{"formula": "GeH4 (germane)", "sg": "No. 19", "xc": "r2SCAN+rVV10", "computed direct band gap [eV]": 6.40}